Simulation summary

BaLaNi2Bi2 [P-3m1] | HISS | N(E) within ~0.2 eV of E_F: 0.273 states/eV per atom
Nb3P2 [#127] | AM05 | N(E) within ~0.2 eV of E_F: 0.655 states/eV per atom